Simulation summary

formula, space group, functional, enthalpy of formation [eV/atom], measured
NdRh2Al10, "Cmcm, No. 63", r²SCAN, -0.61, -
PaSc, "P-6m2, No. 187", r2SCAN+rVV10, 0.09, -
SrSiO3, "Pm-3m, No. 221", r²SCAN, -2.99, SrSiO3 (C2/c): formation enthalpy = -390.6 kcal/mol
La2CdIn5, "I4/mmm, No. 139", r2SCAN+rVV10, -0.56, -
AlSb, -, r²SCAN, -0.27, formation enthalpy = -12.034 kcal/mol (298 K)
LaScHg, "P4/nmm, No. 129", r²SCAN, -0.43, -
ZnFe2V3O11, "P-1, No. 2", r2SCAN+U, -2.10, -
Sc3Se4, "R-3m, No. 166", r²SCAN, -1.87, -
alpha-CaZn2(PO4)2, -, r²SCAN, -2.49, -
Ge4Se3S, "P-1, No. 2", r2SCAN+rVV10, -0.23, -
CsAsCl4, "P21, No. 4", r²SCAN, -1.33, -
NbFeB, "P-62m, No. 189", r²SCAN, -0.51, -
ScPtGa, "Pnma, No. 62", r²SCAN, -1.15, -
BaY2O2, "I4/mmm, No. 139", r²SCAN, -2.51, -
Mn2Pt5Zn, "P4/mmm, No. 123", r²SCAN, -0.59, -
V3Sn, "Pm-3n, No. 223", r²SCAN, -0.15, "formation enthalpy = -66.9 kJ/mol (cubic, 298 K)"